Within transition-state theory on r²SCAN+rVV10, the reaction [C6H4N3]* + HfCl4 → Cl* + [C6H4N3]HfCl3 at a full inhibitor layer of benzotriazole (bound by benzotriazole + OH* → C6H4N3* + H2O; 2.1 per nm²) on amorphous SiO2 with 4.1 OH per nm² (1.45 nm² cell, gas at 10 Pa) (remark: not checked against measurements; an unconfirmed saddle; one patch of a glass that a learned potential made; the slab has a lower form; with estimated vibrations) is found to have a common logarithm of the net per-site reaction rate in s⁻¹ at 150 °C, competition from other reactions ignored of -6.1, a common logarithm of the net per-site reaction rate in s⁻¹ at 250 °C, competition from other reactions ignored of -4.5 and a common logarithm of the net per-site reaction rate in s⁻¹ at 350 °C, competition from other reactions ignored of -3.8.